Simulation summary

Cl diffusion along the [1$\bar{2}$10] symmetric tilt boundary with a (10$\bar{1}$2) boundary plane in hcp Ru; DFT (PBEsol) (remark: the same calculation in r2SCAN missed its lab check); energy of the substitutional Cl above the most stable state of Cl there 0.00 eV; energy of the pair of substitutional Cl and a vacancy on Ru sites above the most stable state of Cl there 0.95 eV; energy of the Cl interstitial or interstitialcy above the most stable state of Cl there 1.07 eV